Nb(110) bonded to corundum-type Al₂O₃(01−12)
functional: r²SCAN+rVV10 with HSE06 band edges
electron barrier: 3.57 eV

Pt(111)/Ge₂Sb₂Te₅(0001) contact
functional: r²SCAN+rVV10 with HSE06 band edges
remark: this method failed a lab check: a barrier's change between two metals on one substrate
electron barrier: 0.203 eV
hole barrier: 0.130 eV

Ir₂P(100)/CaS(100) contact
functional: r²SCAN+rVV10 with HSE06 band edges
remark: this method failed a lab check: a barrier's change between two metals on one substrate
electron barrier: 0.958 eV
hole barrier: 2.44 eV

I-43d Y2C3(100) on Fm-3m SrO(100)
functional: r²SCAN+rVV10 with HSE06 band edges
remark: this method failed a lab check: a barrier's change between two metals on one substrate
electron barrier: 0.788 eV
hole barrier: 3.99 eV

Gd₃Si₅/BeTe(110) Schottky contact
functional: r²SCAN with HSE06 band edges
remark: this method failed a lab check: a barrier's change between two contacts on one III–V crystal; this method failed a lab check: a barrier's change between two nitrides or other such compounds on Si or Ge; 4f levels left out
electron barrier: 1.53 eV
hole barrier: 0.883 eV

Sb/ZnTe(001) Schottky contact
functional: r²SCAN with HSE06 band edges
remark: this method failed a lab check: a barrier's change between two contacts on one III–V crystal; this method failed a lab check: a barrier's change between two nitrides or other such compounds on Si or Ge
electron barrier: 1.56 eV
hole barrier: 0.402 eV

Al/AlSb(110) Schottky contact
functional: r²SCAN with HSE06 band edges
remark: this method failed a lab check: a barrier's change between two contacts on one III–V crystal; this method failed a lab check: a barrier's change between two nitrides or other such compounds on Si or Ge
electron barrier: 0.896 eV
hole barrier: 0.675 eV

monolayer GaS contacted by Mg(0001)
functional: r²SCAN+rVV10 with HSE06 band edges
remark: this method failed a lab check: a barrier's change between two contacts, against spectra
electron barrier: 0.432 eV
hole barrier: 2.84 eV